Simulation summary

## ZnS (P3m1, #156), Be at the Zn position (site 5 of 8), site fraction 1/24
HSE06 results
theoretical maximum gap around the Fermi energy: 3.388 eV
theoretical energy of the lowest unoccupied state relative to the highest occupied state: 3.388 eV
measured: undoped ZnS (phase not stated): band gap 3.68 eV (300 K, direct)

## CaMgP2Se6 (R3, #146), 2D form, 2 layers thick
r2SCAN+rVV10 results
harmonic mean of the directional hole effective masses: 0.865 m_e

## Eu2Hf2O7 (Fd-3m), F substituting for O (next to 4 Eu), 1 in 28
PBEsol results
lattice constant a: 10.54 Å
average distance from the dopant site to its 4 nearest neighbors: 2.361 Å
relative change in mean atomic volume: 0.635 %

## GaSi3C3N (Pm, #6)
HSE06 results
theoretical energy gap: 3.62 eV

## L12 Pt3In (Pm-3m, #221), Fe at the In position, site fraction 1/8
LDA results
density of states within about 0.4 eV of the Fermi energy: 0.910 states/eV per atom
largest atomic spin magnetic moment: 0.001 μ_B
electron spin polarization in an energy window around EF: 1.22 %

## MgCd3S3Te (Cm), neutral Cd vacancy (site 4 of 6), 32-atom cell
r²SCAN results
average outward relaxation of the first-neighbor shell around the defect: -0.311 Å
maximum host-atom displacement: 1.158 Å

## Ca2CrN3 (P-1, #2), Sc at the Ca position (site 1 of 2), site fraction 1/12
HSE06 results
theoretical maximum gap around the Fermi energy: 1.474 eV
theoretical energy of the lowest unoccupied state relative to the highest occupied state: 0.000 eV

## Ta3Si5Ge (C2, #5)
r²SCAN results
heat of formation: -0.40 eV per atom

## Ca2Cu4ZnGe3 (P-4m2, #115), Al at the Zn position, site fraction 1/4
r²SCAN results
lattice constant a: 4.091 Å
lattice parameter c: 10.20 Å
average distance from the dopant site to its 4 nearest neighbors: 2.453 Å
relative change in mean atomic volume: 0.021 %

## MgSc3In2, (110) slab, approx. thickness 8 Å, Al instead of the outermost In
PBEsol results
nearest-neighbor distance averaged over all atoms: 2.972 Å
thickness t measured between outermost atomic centres: 5.181 Å
first-neighbor distance from a substitutional site to the film's host atoms: 2.972 Å

## LiBa2AlS4 (P21/m, #11)
HSE06 results
lattice constant a: 7.220 Å
lattice parameter b: 6.982 Å
lattice parameter c: 8.231 Å
density: 3.647 g/cm3
nearest-neighbor distance averaged over all atoms: 2.494 Å
β (conventional cell): 106.5 deg

## Ca2Pd2Cu (Immm, #71), neutral Pd on the Cu site, 30-atom host supercell, chemical potentials taken from the elemental phases
PET-MAD-S 1.6 (machine-learned potential) results
defect formation enthalpy ΔHf: -0.56 eV

## Zr2Ge, (101) slab, approx. thickness 10 Å, Al instead of the outermost Ge
AM05 results
workfunction: 3.11 eV

## Mg4HfZrFe2Rh8 (I4/mmm, #139)
PBEsol results
density of states within about 0.4 eV of the Fermi energy: 0.376 states/eV per atom
electron spin polarization in an energy window around EF: -7.03 %
largest atomic spin magnetic moment: 3.150 μ_B
ΔE_mix vs. P4/mmm Mg2ZrFeRh4 and P4/mmm Mg2HfFeRh4: 0.185 meV/atom

## Ag4CuIn (Cm, #8), neutral H in an interstitial position, 36-site supercell
r²SCAN results
density of states within about 0.4 eV of the Fermi energy: 0.253 states/eV per atom

## Sn6GeSi5 (P3m1, #156), neutral missing Sn atom (site 4 of 6), 36-site supercell
PBE0 results
remark: doubtful: the moment doesn't fit the electron count, so bands are partly filled on this k-mesh
theoretical energy of the lowest unoccupied state relative to the highest occupied state: 0.000 eV
total spin magnetic moment of the cell: 0.500 μ_B
largest atomic spin magnetic moment: 0.055 μ_B

## Nb2FePd (P4/mmm), (110) surface, 6.0 Å film
r²SCAN results
workfunction: 4.19 eV

## BaAg2BiAs (P4/nmm, #129), Rb at the Ba position, site fraction 1/8
TM results
remark: doubtful: it includes the strain energy of another functional's geometry
substitution energy: 1.80 eV

## moncheite (PtTe2)
vdW-DF-cx results
density of states within about 0.4 eV of the Fermi energy: 0.382 states/eV per atom

## Al5NP4 (I-4, #82), neutral missing P atom, 30-site supercell
HSE06 results
theoretical maximum gap around the Fermi energy: 0.914 eV
theoretical energy of the lowest unoccupied state relative to the highest occupied state: 0.600 eV
total spin magnetic moment of the cell: 1 μ_B
largest atomic spin magnetic moment: 0.062 μ_B

## Pd13Cu3 (Amm2), Pt substituting for Pd (site 3 of 7), 1 in 26
HSE06 results
density of states within about 0.4 eV of the Fermi energy: 0.888 states/eV per atom

## RhGa4Al (I4/mcm, #140)
mBEEF results
density of states within about 0.4 eV of the Fermi energy: 0.345 states/eV per atom

## Rb2CdGe (Cmcm, #63), Sb at the Ge position, site fraction 1/8
PET-OMAD-S (machine-learned potential) results
substitution energy: -0.89 eV

## FeRh5Pt4 (P4/mmm, #123), Ni at the Pt position (site 2 of 2), Ni doping level: 12.5%
PBEsol+DMFT results
remark: not the ground state
max. long-lived d moment (PM state): 2.098 μ_B
largest instantaneous d-shell magnetic moment: 2.561 μ_B

## Au7Ag5 (C2/m, #12), neutral missing Ag atom (next to 2 Ag and 10 Au), 36-site supercell
rev-vdW-DF2 results
density of states within about 0.4 eV of the Fermi energy: 0.274 states/eV per atom

## Ba2LuInSe5 (P21), neutral In vacancy, 36-atom cell
HISS results
theoretical energy of the lowest unoccupied state relative to the highest occupied state: 1.540 eV
total spin magnetic moment of the cell: 1 μ_B
largest atomic spin magnetic moment: 0.412 μ_B

## LuScInF7 (Immm)
PBEsol results
heat of formation: -3.52 eV per atom

## Ti4Ta2C5 (C2/m), (110) surface, 4.4 Å film
PET-OMAD-S (machine-learned potential) results
specific surface energy: 3.07 J/m^2

## LaFI2, Y at the La position in a sheet, site fraction 1/9
HSE06 results
ionization energy: 7.15 eV

## La9In3C2 (P-3m1, #164), neutral In interstitial, 28-site supercell
HSE06 results
density of states within about 0.4 eV of the Fermi energy: 0.603 states/eV per atom

## VCu2 (10-10) (P6/mmm, #191), 17.9 Å thick film
HSE06 results
remark: doubtful: it includes the strain energy of another functional's geometry
specific surface energy: 2.40 J/m^2

## NbRuRhAl (P4mm), (110) surface, 8.5 Å film
PBEsol results
workfunction: 4.50 eV